Simulation summary

Ba2In2Sn7 (C2/m) by r²SCAN → maximum ρλ over the transport axes 47.5 ×10⁻¹⁶ Ω m²
UNi2 (P63/mmc) by r²SCAN → maximum ρλ over the transport axes 35.9 ×10⁻¹⁶ Ω m²
MgTa2Ir3 (P4/mmm) by r²SCAN → maximum ρλ over the transport axes 15.1 ×10⁻¹⁶ Ω m²
Pd5AuIn6 (Cmmm) by r²SCAN → maximum ρλ over the transport axes 11.9 ×10⁻¹⁶ Ω m²